First-principles data

We ran ωB97M-V//ωB97X-D3(BJ) on gaseous VBr2⁺ (triplet, cation of: vanadium dibromide) (remark: the singlet is spin-contaminated, so the true gap is probably about twice this) and found that its electronic energy of the singlet relative to the triplet is 0.48 eV.
We ran B2GP-PLYP-D3(BJ)//ωB97X-D3(BJ) on gaseous PdS (name: palladium monosulfide) (remark: the singlet is spin-contaminated, so the true gap is probably about twice this) and found that its electronic energy of the singlet relative to the triplet is 0.68 eV.
We ran PBE0-D3(BJ)//ωB97X-D3(BJ) on gaseous RhO⁺ (triplet, cation of: rhodium monoxide) (remark: the singlet is spin-contaminated, so the true gap is probably about twice this) and found that its electronic energy of the singlet relative to the triplet is 0.35 eV.
When gaseous Zr(SH)2 (name: bis(sulfanyl)zirconium) is calculated with B2GP-PLYP-D3(BJ)//ωB97X-D3(BJ) (remark: the singlet is spin-contaminated, so the true gap may differ much; a ground state's spin is unsure), the electronic energy of the singlet relative to the triplet is 0.09 eV.
When gaseous GaS⁺ (triplet, cation of: gallium monosulfide) is calculated with r2SCAN-D4//ωB97X-D3(BJ) (remark: the singlet is spin-contaminated, so the true gap is probably about twice this), the electronic energy of the singlet relative to the triplet is 0.19 eV.
We ran B2GP-PLYP-D3(BJ)//ωB97X-D3(BJ) on gaseous GaMe(hfac)⁻ (triplet, anion of: (hexafluoroacetylacetonato)(methyl)gallium) (remark: the singlet is spin-contaminated, so the true gap is probably about twice this; a ground state's spin is unsure) and found that its electronic energy of the singlet relative to the triplet is 0.03 eV.
We ran B2GP-PLYP-D3(BJ)//ωB97X-D3(BJ) on gaseous Ti(C5Me5)⁻ (triplet, anion of: (pentamethylcyclopentadienyl)titanium) (remark: the singlet is spin-contaminated, so the true gap is probably about twice this; a ground state's spin is unsure) and found that its electronic energy of the singlet relative to the triplet is 0.42 eV.
When gaseous WCl5(OH2)⁻ (triplet, anion of: aquapentachlorotungsten) is calculated with r2SCAN-D4//ωB97X-D3(BJ) (remark: the singlet is spin-contaminated, so the true gap is probably about twice this), the electronic energy of the singlet relative to the triplet is 0.33 eV.
We ran B2GP-PLYP-D3(BJ)//ωB97X-D3(BJ) on gaseous Co(SiH3)(CO)2 (name: dicarbonyl(silyl)cobalt) (remark: a ground state's spin is unsure) and found that its electronic energy of the singlet relative to the triplet is -0.77 eV.
We ran PBE0-D3(BJ)//ωB97X-D3(BJ) on gaseous IrH2F2⁺ (triplet, rearranged, cation of: difluorodihydridoiridium) (remark: the singlet is spin-contaminated, so the true gap is probably about twice this) and found that its electronic energy of the singlet relative to the triplet is 0.28 eV.
When gaseous WOF⁻ (triplet, anion of: fluorooxotungsten) is calculated with PBE0-D3(BJ)//ωB97X-D3(BJ) (remark: the singlet is spin-contaminated, so the true gap is probably about twice this; a ground state's spin is unsure), the electronic energy of the singlet relative to the triplet is 0.26 eV.
When gaseous RhOI2⁺ (triplet, rearranged, cation of: diiodooxorhodium) is calculated with B2GP-PLYP-D3(BJ)//ωB97X-D3(BJ) (remark: the singlet is spin-contaminated, so the true gap is probably about twice this), the electronic energy of the singlet relative to the triplet is 0.11 eV.
We ran B2GP-PLYP-D3(BJ)//ωB97X-D3(BJ) on gaseous Sn(O2CH)⁻ (triplet, rearranged, anion of: (formato)tin) (remark: the singlet is spin-contaminated, so the true gap is probably about twice this) and found that its electronic energy of the singlet relative to the triplet is 0.23 eV.
When gaseous FeI(CO)3⁻ (triplet, anion of: tricarbonyliodoiron) is calculated with PBE0-D3(BJ)//ωB97X-D3(BJ) (remark: the singlet is spin-contaminated, so the true gap is probably about twice this; a ground state's spin is unsure), the electronic energy of the singlet relative to the triplet is 0.50 eV.
When gaseous NiH(dmap) (name: (1-dimethylamino-2-propoxo)hydridonickel) is calculated with B2GP-PLYP-D3(BJ)//ωB97X-D3(BJ) (remark: the singlet is spin-contaminated, so the true gap may differ much), the electronic energy of the singlet relative to the triplet is 0.47 eV.
We ran ωB97M-V//ωB97X-D3(BJ) on gaseous RhF3 (name: rhodium trifluoride) (remark: the singlet is spin-contaminated, so the true gap is probably about twice this) and found that its electronic energy of the singlet relative to the triplet is 0.36 eV.